According to DFT (PBEsol), an atomic Cl adsorbate on the (111)-oriented surface of cubic Co [Fm3̄m, cubic] (unreconstructed vicinal (332), close-packed B-type steps (triangular microfacet), terrace width 11.3 Å, one Cl per 7.3 Å of step length, Cl in an fcc site at the step, bound to 2 step-edge and 1 terrace Co) has a height relative to the unrelaxed step edge of 1.72 angstrom, a Δx from the unrelaxed step edge (+x towards the lower terrace) of -0.51 angstrom and a d_min(Cl-Co) of 2.25 angstrom.
At the DFT (PBEsol) level, the Mn impurity on the (111) surface of cubic Ir [Fm3̄m, cubic] (Mn substituting for an edge Ir atom of the close-packed B-type step (triangular microfacet) on unreconstructed vicinal (332), terrace width 12.5 Å, one Mn per 8.1 Å of step) shows a height relative to the unrelaxed step edge of -0.08 angstrom, a Δx from the unrelaxed step edge (+x towards the lower terrace) of -0.12 angstrom and a d_min(Mn-Ir) of 2.59 angstrom.